Computed values

| crystal | symmetry | method | total magnetic moment per atom [Bohr magnetons per atom] |
|---|---|---|---|
| hexagonal TiMn6Ge6 | P6/mmm, no. 191 | r2SCAN | 1.00 |
| MnZr4(PO4)6 | R-3 | r²SCAN+U | 0.14 |
| cubic RbNpS3 | Pm-3m, no. 221 | r²SCAN+rVV10 | 0.40 |
| triclinic NiMn3Cr2(PO4)6 | P1, no. 1 | r²SCAN+U | 0.19 |
| tetragonal Ag4PdF5 | I4/m, no. 87 | r2SCAN | 0.00 |
| tetragonal URhGa5 | P4/mmm, no. 123 | r2SCAN | 0.00 |
| Zr2FeIr2CuAl2 | P-4m2 | r2SCAN | 0.00 |
| orthorhombic PuMoB4 | Pbam, no. 55 | r2SCAN | 0.00 |
| triclinic Li2MgCrF6 | P1, no. 1 | r²SCAN+U | 0.40 |
| orthorhombic Na2GaVF8 | Cmmm, no. 65 | r²SCAN+U | 0.17 |
| monoclinic C10H11MnO3 | P2_1/m, no. 11 | r²SCAN+rVV10 | 0.00 |
| tetragonal HfFe4Zn8 | I4/mmm, no. 139 | r2SCAN | 0.00 |